DFT results

MS-B86bl predicts that Rb₂CdPbTe₄ (space group P4/nbm) (remark: doubtful: the gap is so narrow that the bands may be inverted) has a CBM effective mass of 0.47 m_e.
AM05 predicts that Ru₂CuAl₆ (space group C2/m) (under 2.5 GPa pressure) has a density of states within about 0.2 eV of the Fermi energy of 0.205 states/eV per atom.
PET-MAD-S 1.6 (machine-learned potential) predicts that InSeS (space group P2₁/c) has an incompressibility of 33 GPa.
MACE-MPA-0 (machine-learned potential) predicts that Cu₃AsS₄ (space group P4̄3m) (under uniaxial strain of +1% in the [001] direction) has a strain energy of 0.209 meV per atom and an axial stress under uniaxial loading (tensile positive) of 0.362 GPa.